At the r2SCAN meta-GGA level, Sr2ZnO2Cl2 [I4/mmm] shows a distance to the next valence band of 1.49 eV. According to r2SCAN+U, N2H8NaCrF6 [Fm-3m] has a site moments (Cr) of 2.39 μB.